Ni incorporated on the Au sublattice (4-fold site) in FrAuCl3 (space group I4/mmm, No. 139) (on 1 of 8 sublattice sites) was studied in DFT (r2SCAN), where its lattice constant a equals 7.557 Å, its lattice constant c equals 10.85 Å, its mean distance from the doped site to its 4 nearest neighbours equals 2.226 Å and its change in volume per atom equals -2.327 %. Within DFT (r2SCAN), Nb incorporated on the Rh sublattice in PdRhSe3 (space group R-3, No. 148) (on 1 of 6 sublattice sites) is found to have a lattice constant a of 6.408 Å, a lattice constant c of 16.96 Å, a mean distance from the doped site to its 6 nearest neighbours of 2.577 Å and a change in volume per atom of 1.652 %. Within DFT-PBEsol, a (0001)-oriented slab of Rh2Pd3 (approx. thickness: 11 Å, orientation: {111} (parent cubic basis)) is found to have a lattice constant a of 2.716 Å, a mean distance to the nearest neighbour of 2.683 Å and a height between the outermost atoms of 8.835 Å. Within DFT (r2SCAN), Ni incorporated on the Pd sublattice in B20 PdAl (on 1 of 16 sublattice sites) is found to have a lattice constant a of 4.849 Å, a mean distance from the doped site to its 13 nearest neighbours of 2.741 Å and a change in volume per atom of -0.947 %.